## cubic Co1 Pb1 Rh1 Ti1 (F-43m)
EV93 results
remark: not the ground state
D(E) averaged from about 0.2 eV below to about 0.2 eV above EF: 0.334 states/eV per atom
average band velocity magnitude at EF: 2.110 10⁵ m/s
spin polarisation near the Fermi level: 39.71 %
max. atomic spin moment ms: 1.507 μB

## tetragonal Mn5 Ni1 (P4/mmm)
PET-OMat-S (machine-learned potential) results
heat of formation: -0.01 eV atom⁻¹

## triclinic C7H3ClN2O2 (P-1), P = 4.5 GPa
r2SCAN+D3(BJ) results
theoretical minimum direct band gap: 2.594 eV

## orthorhombic ordered HgS0.2Te0.8 (Imm2)
PET-OMAD-S (machine-learned potential) results
heat of formation: -0.13 eV atom⁻¹